Simulation summary

YLuAl2O6 (space group P-3m1) (+1.6% biaxial strain in the (10-10) plane) was studied in DFT-PBE, where its me* equals 0.38 m_0.

Within DFT (LDA), ScInN2 (space group R-3m) is found to have a me* of 0.70 m_0.

Mg4SnSiO8 (space group P3m1) (+0.5% uniaxial strain along [0001]) was studied in rigid-ion Morse (force field), where its mean atomic volume equals 12 Å³/atom.

In experiments on unstrained MgTiO3 (geikielite, R-3), the band gap is 3.7 eV. MgTiO3 (space group P4mm) (on the lattice of MgHfO3) was studied in r²SCANh, where its theoretical min. direct gap equals 4.517 eV.

Within DFT-PBEsol, LiTaF3 (space group P6_3/mmc) (-0.8% uniaxial strain along [1-100]) is found to have a ⟨ε⊥⟩ of 0.372 %.

IrCoNiAl3 (space group P4mm) (on the lattice of IrPtNiAl3) was studied in LDA (VWN), where its DOS within ~0.2 eV of EF equals 0.528 states/eV per atom and its maximum spin magnetic moment on a single atom equals 0.000 Bohr magnetons.

Zn2SSe (space group P3m1) was studied in DFT-PBEsol, where its εs equals 9.

Within DFT-PBE, Ga4AlN5 (space group C2/m) is found to have a Ga-site bond length averaged over the 6 nearest neighbours of 2.128 Å.

PbSi2C3 (space group P3m1) (at 6 GPa) was studied in PET-OMat-S (machine-learned potential) (remark: without LO-TO splitting), where its maximum zone-center phonon frequency (no LO-TO splitting) equals 887 cm-1.

Hf2ZrTi3N6 (space group Cm) (-1% biaxial strain in the (001) plane) was studied in MACE-MPA-0 (machine-learned potential), where its E(ε) − E(0) equals 3.060 meV/atom and its half-trace of the in-plane stress tensor (compression negative) equals -4.505 GPa.

Within DFT-PBE, In2GaAs3 (space group P6_3mc) is found to have an E − E(P3m1 order, 33% unlike pairs) of 0.141 meV/atom.

Within r²SCAN+D3(BJ), VSnS2Se2 (space group P3m1) (-1.6% biaxial strain in the (0001) plane) is found to have a relative change in the (0001) interplanar spacing of 1.120 %.